DFT results

## 3R-ScAgO2, carriers: holes
HSE06 results
smallest principal hole effective mass (HSE06): 0.82 m₀
maximum effective mass of holes over all directions with the HSE06 hybrid functional: 1.38 m₀
assured HSE06 hole DOS effective mass: 3.56 m₀
hole Fermi surface complexity factor (HSE06): 9.7
assured hole Fermi surface complexity factor (HSE06): 9.1
minimum vertical separation between the two highest valence bands near the VBM (HSE06): 1.25 eV

## CdGe2I6 (R-3, no. 148), carriers: holes
HSE06 results
smallest principal hole effective mass (HSE06): 1.48 m₀
maximum effective mass of holes over all directions with the HSE06 hybrid functional: 2.44 m₀
assured HSE06 hole DOS effective mass: 6.04 m₀
hole Fermi surface complexity factor (HSE06): 6.7
assured hole Fermi surface complexity factor (HSE06): 6.7
minimum vertical separation between the two highest valence bands near the VBM (HSE06): 0.19 eV

## GaGeAs2 (P-3m1, no. 164), carriers: holes
HSE06 results
smallest principal hole effective mass (HSE06): 0.10 m₀
maximum effective mass of holes over all directions with the HSE06 hybrid functional: 1.13 m₀
assured HSE06 hole DOS effective mass: 0.89 m₀
hole Fermi surface complexity factor (HSE06): 7.0
assured hole Fermi surface complexity factor (HSE06): 7.0
minimum vertical separation between the two highest valence bands near the VBM (HSE06): 0.36 eV

## WZr3S8 (P312, no. 149), carriers: holes
HSE06 results
smallest principal hole effective mass (HSE06): 0.37 m₀
assured HSE06 hole DOS effective mass: 0.59 m₀
hole Fermi surface complexity factor (HSE06): 1.3
assured hole Fermi surface complexity factor (HSE06): 1.1
minimum vertical separation between the two highest valence bands near the VBM (HSE06): 0.67 eV

## PtS (P42/mmc), carriers: holes
HSE06 results
smallest principal hole effective mass (HSE06): 0.40 m₀
maximum effective mass of holes over all directions with the HSE06 hybrid functional: 3.19 m₀
assured HSE06 hole DOS effective mass: 0.74 m₀
hole Fermi surface complexity factor (HSE06): 1.5
assured hole Fermi surface complexity factor (HSE06): 1.5
minimum vertical separation between the two highest valence bands near the VBM (HSE06): 0.31 eV

## GeSi2As3 (Cmc21, no. 36), carriers: holes
HSE06 results
smallest principal hole effective mass (HSE06): 0.12 m₀
maximum effective mass of holes over all directions with the HSE06 hybrid functional: 0.70 m₀
assured HSE06 hole DOS effective mass: 0.36 m₀
hole Fermi surface complexity factor (HSE06): 1.6
assured hole Fermi surface complexity factor (HSE06): 1.6
minimum vertical separation between the two highest valence bands near the VBM (HSE06): 1.08 eV

## In2CdGeN4 (I-42m, no. 121), carriers: holes
HSE06 results
smallest principal hole effective mass (HSE06): 0.52 m₀
maximum effective mass of holes over all directions with the HSE06 hybrid functional: 1.14 m₀
m*_DOS,h (HSE06): 1.13 m₀
assured HSE06 hole DOS effective mass: 1.09 m₀
hole Fermi surface complexity factor (HSE06): 1.6
assured hole Fermi surface complexity factor (HSE06): 1.6

## GeSeS (Pnna, no. 52), carriers: holes
HSE06 results
smallest principal hole effective mass (HSE06): 0.70 m₀
maximum effective mass of holes over all directions with the HSE06 hybrid functional: 9.96 m₀
assured HSE06 hole DOS effective mass: 1.50 m₀
hole Fermi surface complexity factor (HSE06): 10.9
assured hole Fermi surface complexity factor (HSE06): 1.7
minimum vertical separation between the two highest valence bands near the VBM (HSE06): 0.06 eV